- Nb on Al's site in a stack of amorphous Al₂O₃ between Mo(110) electrodes, 2.4 Å from the electrode's outer plane at interface 1, at a site bonded to 4 O, 8.9×10¹³ per cm²: HSE06 (remark: one site in one model; includes another atom's leaving its site; includes a wider rearrangement of the stack; a hybrid's energy for a metal is a doubtful reference; not checked against measurements) formation energy at the electrode's Fermi level (against bcc Nb and fcc Al) 0.84 eV
- interstitial O in a stack of monoclinic HfO2(010) between W(110) electrodes with 5.6 more O per nm², interface 1, 1.5 Å from the electrode's surface plane, 9.4×10¹³ /cm²: PBEsol (remark: one site in one model; not checked against measurements) E_f at the electrode's EF (O₂ molecule reference) -4.00 eV
- Nb_Hf in an MIM capacitor (monoclinic HfO₂(010) dielectric, Mo(110) electrodes, 5.6 extra O/nm²), N = 9.4×10¹³ cm⁻², m-HfO₂ site coordinated to 7 O, 3.2 Å from the electrode's outermost plane at interface 1: PBEsol (remark: one site in one model; not checked against measurements) formation energy at the electrode's Fermi level (against bcc Nb and hcp Hf) 2.72 eV
- interstitial H in a stack of orthorhombic Hf0.5Zr0.5O2 between TiN(111) electrodes with 5.6 more O per nm², 8.1 Å from the electrode's outer plane at interface 1, in the orthorhombic Hf0.5Zr0.5O2, 6.3×10¹³ per cm²: HSE06 (remark: one site in one model; run without spin; only one void was searched; not checked against measurements) E_f at the electrode's EF (H₂ molecule reference) 0.05 eV
- an O vacancy in a stack of monoclinic HfO2(001) between TaN(001) electrodes, 1.9 Å from the electrode's outer plane at interface 2, at a site bonded to 2 Hf + 1 Ta, 7.5×10¹³ per cm²: HSE06 (remark: one site in one model; includes another atom's leaving its site; not checked against measurements) E_f at the electrode's EF (O₂ molecule reference) 4.32 eV, oxygen scavenging energy of this site, with the O ending as an interstitial in the electrode interior (negative = favorable) 2.26 eV, energy cost of moving oxygen from this site into an existing nitrogen vacancy in the electrode (negative when favourable) 1.85 eV, relocation energy of oxygen from this site to the nearest interface (negative if favorable) -1.35 eV
- C_O substitutional defect in the Ti₃AlC(001)/m-HfO₂(001)/Ti₃AlC(001) heterostructure, at interface 1, 1.5 Å away from the last atomic plane of the electrode, bonded to 2×Hf and 1×Ti, 7.5×10¹³ cm⁻²: r2SCAN (remark: one site in one model; the defect moves or rebonds away from this site; far spins add noise; not checked against measurements) formation energy at the electrode Fermi level, referenced to graphite and molecular O₂ 4.53 eV
- interstitial O in a stack of monoclinic ZrO2(010) between TiN(001) electrodes with 5.5 more O per nm², 4.3 Å from the electrode's outer plane at interface 1, in the monoclinic ZrO2, 9.2×10¹³ per cm²: HSE06 (remark: one site in one model; the defect moves or rebonds away from this site; includes a wider rearrangement of the stack; only one void was searched; not checked against measurements) E_f at the electrode's EF (O₂ molecule reference) -1.63 eV
- O on N's site in a stack of amorphous HfO2 and amorphous SiO2 between TiN(001) electrodes with 1.7 more O per nm², 4.2 Å inside the electrode from interface 1 (with the amorphous HfO2), at a site bonded to 6 Ti, 8.6×10¹³ per cm²: HSE06 (remark: one site in one model; not checked against measurements) ΔEf at the gate-electrode Fermi level, O₂ and N₂ molecules as references -1.47 eV